crystal  method  remark  dTS(Al-C), breaking bond [Å]  magnitude of the imaginary vibrational wavenumber at the saddle point, slab kept rigid [1/cm]  Bader charge on the adsorbate in the transition state (net) [e]  ΔE_ZPE‡ for the forward reaction [eV]
reaction Al(N(CH3)2)2(Cp)* → Al(N(CH3)2)2* + (Cp)* on Al/Cu-terminated η2-CuAl(001) (axes b < c < a)  rev-vdW-DF2  the barrier may be too low, as DFT didn't follow the whole path  2.93  27  -0.62  -0.02